First-principles data

| crystal | system | method | remark | result |
|---|---|---|---|---|
| amorphous mixed oxide of indium, gallium and zinc in the atomic proportions 5:1:3 | Zn atom (bonded to 5 O; to 4 O without the defect; 3.80 Å from the defect) at interstitial H (charge -1; as a hydroxyl; nearest metals In at 2.5 Å, In at 2.6 Å, In at 2.6 Å, In at 2.7 Å and Zn at 3.4 Å) | r²SCAN | such values missed their lab check; a learned potential made the glass; it may ionize in a larger cell; metals trap two of the electrons, and in HSE06 such forms are almost never as stable as charge +1; includes a lasting rearrangement of the glass | ⁶⁷Zn quadrupole coupling C_Q (eQV_zz/h) 11.7 MHz; quadrupole asymmetry parameter η 0.84 |
| a-GaZnO (Ga:Zn = 1:2) | Zn atom (bonded to 4 O at 1.89 to 2.09 Å), no defects, quench #2 | r²SCAN | such values missed their lab check; a learned potential made the glass | ⁶⁷Zn quadrupole coupling C_Q (eQV_zz/h) -25.7 MHz; quadrupole asymmetry parameter η 0.89 |
| amorphous In-Ga-Zn oxide (In:Ga:Zn = 1:1:4) | Zn atom (bonded to 4 O; 3.27 Å from the defect) at an O vacancy holding one H (charge +1; as H on metal; the missing O was bonded to 1 Ga and 2 Zn; nearest metals Zn at 1.9 Å, Ga at 1.9 Å, Zn at 2.3 Å, Zn at 3.5 Å and In at 3.6 Å) | HSE06 on r2SCAN geometries | such values missed their lab check; a learned potential made the glass; the sign means little, as η is near 1 | ⁶⁷Zn quadrupole coupling C_Q (eQV_zz/h) 12.2 MHz |
| amorphous InGaZnO₄ | Zn atom (bonded to 4 O; 3.27 Å from the defect) at interstitial H (charge +1; as a hydroxyl; nearest metals In at 2.6 Å, Ga at 2.7 Å, Zn at 2.7 Å, Zn at 2.8 Å and Ga at 3.0 Å) | HSE06 on r2SCAN geometries | such values missed their lab check; a learned potential made the glass | ⁶⁷Zn quadrupole coupling C_Q (eQV_zz/h) 16.1 MHz |
| amorphous In-Ga-Zn oxide (In:Ga:Zn = 1:3:6) | Zn atom (bonded to 3 O and 1 H; to 4 O without the defect; 1.84 Å from the defect) (the higher in coupling of 2 such) at an O vacancy holding one H (charge +1; as H on metal; the missing O was bonded to 1 Ga and 3 Zn; nearest metals Zn at 1.7 Å, Zn at 1.9 Å, Zn at 2.2 Å, Ga at 2.9 Å and Zn at 2.9 Å) | HSE06 on r2SCAN geometries | such values missed their lab check; a learned potential made the glass; the sign means little, as η is near 1 | ⁶⁷Zn quadrupole coupling C_Q (eQV_zz/h) -24.0 MHz |
| amorphous mixed oxide of indium, gallium and zinc in the atomic proportions 2:1:2 | Zn atom (bonded to 4 O; 4.00 Å from the defect) at an O vacancy holding one H (charge +1; as H on metal; the missing O was bonded to 1 In, 1 Ga and 1 Zn; nearest metals Ga at 1.8 Å, Zn at 1.9 Å, In at 2.2 Å, In at 3.5 Å and Ga at 3.5 Å) | HSE06 on r2SCAN geometries | such values missed their lab check; a learned potential made the glass | ⁶⁷Zn quadrupole coupling C_Q (eQV_zz/h) 30.2 MHz |
| amorphous In-Ga-Zn oxide (In:Ga:Zn = 4:2:3) | Zn atom (bonded to 4 O; 2.35 Å from the defect) at interstitial H (charge +1; as a hydroxyl; nearest metals Zn at 2.3 Å, Zn at 2.6 Å, Zn at 2.7 Å, In at 2.8 Å and In at 2.8 Å) | LAK on r2SCAN geometries | such values missed their lab check; a learned potential made the glass | ⁶⁷Zn quadrupole coupling C_Q (eQV_zz/h) -13.7 MHz |
| amorphous Ga-Zn oxide (Ga:Zn = 1:5) | Zn atom (neighbours O at 1.98, 2.00 and 2.06 Å; H at 1.67 Å; nearest metal Zn at 2.88 Å; 1.67 Å from the defect) at an O vacancy holding one H (charge -1; as H on metal; the missing O was bonded to 1 Ga and 2 Zn; nearest metals Zn at 1.8 Å, Zn at 2.1 Å, Zn at 2.7 Å, Zn at 2.7 Å and Ga at 2.9 Å) | LAK on r2SCAN geometries | such values missed their lab check; a learned potential made the glass; metals trap two of the electrons, and in HSE06 such forms are almost never as stable as charge +1 | ⁶⁷Zn quadrupole coupling C_Q (eQV_zz/h) 11.0 MHz; quadrupole asymmetry parameter η 0.67 |
| amorphous mixed oxide of indium, gallium and zinc in the atomic proportions 2:1:3 | Zn atom (neighbours O at 1.92 and 1.92 Å; H at 1.55 Å; nearest metal Zn at 2.90 Å; 1.55 Å from the defect) at an O vacancy holding two H (charge 0; as two H on metals; the missing O was bonded to 1 In and 2 Zn; nearest metals Zn at 2.2 Å, In at 2.2 Å, Zn at 2.4 Å, In at 2.9 Å and Zn at 3.2 Å) | r²SCAN | such values missed their lab check; a learned potential made the glass | ⁶⁷Zn quadrupole coupling C_Q (eQV_zz/h) 57.8 MHz; quadrupole asymmetry parameter η 0.40 |
| amorphous mixed oxide of indium, gallium and zinc in the atomic proportions 4:1:1 | Zn atom (bonded to 5 O; to 4 O without the defect; 3.31 Å from the defect) at an O vacancy (charge +2; the missing O was bonded to 2 In and 2 Ga; nearest metals Ga at 2.2 Å, In at 2.3 Å, In at 2.5 Å, Ga at 2.8 Å and Zn at 3.3 Å) | HSE06 on r2SCAN geometries | such values missed their lab check; a learned potential made the glass; includes a lasting rearrangement of the glass | ⁶⁷Zn quadrupole coupling C_Q (eQV_zz/h) 23.0 MHz |
| amorphous mixed oxide of indium, gallium and zinc in the atomic proportions 2:2:1 | Zn atom (bonded to 4 O at 1.95 to 2.02 Å), no defects, quench #7 | LAK on r2SCAN geometries | such values missed their lab check; a learned potential made the glass | ⁶⁷Zn quadrupole coupling C_Q (eQV_zz/h) -11.4 MHz |
| amorphous In-Zn oxide (In:Zn = 1:3) | Zn atom (bonded to 4 O at 1.95 to 2.05 Å), defect-free, quenched sample 2 | HSE06 on r2SCAN geometries | such values missed their lab check; a learned potential made the glass | ⁶⁷Zn quadrupole coupling C_Q (eQV_zz/h) 19.6 MHz |
| amorphous mixed oxide of indium, gallium and zinc in the atomic proportions 3:1:2 | Zn atom (bonded to 4 O; 3.77 Å from the defect) at interstitial H (charge +1; as a hydroxyl; nearest metals Zn at 2.2 Å, Ga at 2.5 Å, Ga at 2.8 Å, Zn at 2.8 Å and In at 3.0 Å) | LAK on r2SCAN geometries | such values missed their lab check; a learned potential made the glass; the sign means little, as η is near 1 | ⁶⁷Zn quadrupole coupling C_Q (eQV_zz/h) 18.1 MHz |
| a-InZnO (In:Zn = 1:5) | Zn atom (bonded to 4 O; 3.63 Å from the defect) at interstitial H (charge -1; as a hydroxyl; nearest metals Zn at 2.3 Å, Zn at 2.3 Å, Zn at 2.6 Å, Zn at 2.7 Å and Zn at 2.9 Å) | LAK on r2SCAN geometries | such values missed their lab check; a learned potential made the glass; it may ionize in a larger cell; metals trap two of the electrons, and in HSE06 such forms are almost never as stable as charge +1 | ⁶⁷Zn quadrupole coupling C_Q (eQV_zz/h) 19.7 MHz |
| amorphous mixed oxide of indium, gallium and zinc in the atomic proportions 2:1:1 | Zn atom (bonded to 4 O; 3.47 Å from the defect) at an O vacancy holding one H (charge +1; as H on metal; the missing O was bonded to 3 In and 1 Zn; nearest metals In at 1.9 Å, In at 2.2 Å, In at 2.3 Å, Ga at 3.5 Å and Zn at 3.5 Å) | r²SCAN | such values missed their lab check; a learned potential made the glass; includes a lasting rearrangement of the glass | ⁶⁷Zn quadrupole coupling C_Q (eQV_zz/h) 26.3 MHz; quadrupole asymmetry parameter η 0.63 |
| amorphous mixed oxide of indium, gallium and zinc in the atomic proportions 2:3:1 | Zn atom (bonded to 4 O; 3.61 Å from the defect) at an O vacancy (charge 0; the missing O was bonded to 1 In and 2 Ga; nearest metals In at 1.4 Å, Ga at 2.0 Å, Ga at 2.5 Å, Zn at 3.5 Å and Ga at 3.5 Å) | HSE06 on r2SCAN geometries | such values missed their lab check; a learned potential made the glass | ⁶⁷Zn quadrupole coupling C_Q (eQV_zz/h) -24.0 MHz |
| amorphous mixed oxide of indium, gallium and zinc in the atomic proportions 1:1:2 | Zn atom (bonded to 4 O at 1.95 to 2.01 Å), no defects, quench #3 | r²SCAN | such values missed their lab check; a learned potential made the glass | ⁶⁷Zn quadrupole coupling C_Q (eQV_zz/h) 14.0 MHz; quadrupole asymmetry parameter η 0.68 |
| amorphous mixed oxide of indium, gallium and zinc in the atomic proportions 5:1:6 | Zn atom (bonded to 5 O; 3.98 Å from the defect) at an O vacancy (charge 0; the missing O was bonded to 1 In, 1 Ga and 2 Zn; nearest metals Ga at 1.5 Å, In at 2.0 Å, Zn at 2.1 Å, Zn at 2.8 Å and Zn at 2.9 Å) | r²SCAN | such values missed their lab check; a learned potential made the glass | ⁶⁷Zn quadrupole coupling C_Q (eQV_zz/h) 17.0 MHz; quadrupole asymmetry parameter η 0.35 |
| a-InZnO (In:Zn = 1:2) | Zn atom (neighbours O at 2.04, 2.07, 2.23, 2.29 and 2.39 Å; H at 1.71 Å; nearest metal Zn at 2.74 Å; 1.71 Å from the defect) at an O vacancy holding two H (charge 0; as two H on metals; the missing O was bonded to 2 In and 2 Zn; nearest metals Zn at 1.9 Å, In at 2.1 Å, In at 2.2 Å, Zn at 3.0 Å and Zn at 3.3 Å) | r²SCAN | such values missed their lab check; a learned potential made the glass | ⁶⁷Zn quadrupole coupling C_Q (eQV_zz/h) -15.6 MHz; quadrupole asymmetry parameter η 0.84 |